DFT results

HfTiS4 [Imma, no. 74] by PBEsol (remark: doubtful: the cell and its end members may not have kept one structure) → enthalpy of mixing ΔH_mix from the Fd-3m end members TiS2 and HfS2 12.28 meV/atom